{"formula": "O3W", "sg": "#185", "xc": "DFT (r2SCAN)", "remark": "has imaginary modes", "high-frequency relative permittivity": 4.74, "refraction index": 2.18, "birefringence δ": 0.060, "R (below E_g)": 0.137, "clamped-ion polarisability [Å³ per formula unit]": 8.00, "wavenumber of the highest-lying longitudinal polar phonon [cm⁻¹]": 1055, "expt.": "O3W (P21/c): electronic permittivity 5 (300 K), refractive index 2.5 (single crystal, 298 K, mean of principal indices, modified Chaulnes method), size of the birefringence 0.42 (single crystal, 298 K, maximum birefringence, modified Chaulnes method)"}
{"formula": "Y2VO4(AsO4)", "sg": "I-4m2", "xc": "DFT (r2SCAN)", "centre of the most intense infrared absorption band [cm⁻¹]": 791, "intensity of the strongest IR band [km/mol]": 3891, "IR intensity summed over all modes [km/mol]": 9888, "wavenumber of the highest-lying longitudinal polar phonon [cm⁻¹]": 953}
{"formula": "γ-Bi2MoO6", "case": "at 300 K", "xc": "DFT (r2SCAN)", "lattice thermal conductivity along the a axis within a single 100 nm grain [W/mK]": 1.6, "κ_L along b in a single 100 nm grain [W/mK]": 0.98, "single-grain lattice thermal conductivity κ_l (c axis, 100 nm grain) [W/mK]": 1.9}
{"formula": "Li2ZrTeO6", "sg": "R3", "xc": "DFT (r2SCAN)", "P_s [μC/cm²]": 32.1, "ferroelectric switching barrier (upper bound) [meV/atom]": 5.2, "upper bound to the double-well depth of the polar distortion [meV/atom]": 2.5, "upper bound on the theoretical polarization switching field [MV/cm]": 8.5, "E_nonpolar − E_polar [meV/atom]": 2.5}